Crystal & Space group & Case & Theory & Remark & Average DOS within approximately ±0.4 eV of the Fermi level [states/eV per atom] \\
\hline
ZrNbGa & I4/mmm, #139 & - & r²SCAN+SOC & - & 0.753 \\
MoSi2-type Ti2Pd & I4/mmm & Ru substituting for Ti, 1 in 18 & r2SCAN & - & 0.789 \\
Ba$_{3}$GaO$_{5}$ & I4/mcm, #140 & - & OFR2 & - & 1.057 \\
HfCo$_{2}$Ga & P6$_{3}$/mmc, #194 & - & r2SCAN & doubtful: the cells may be in different spin or electronic states, so their differences needn't come from the stated change & 1.121 \\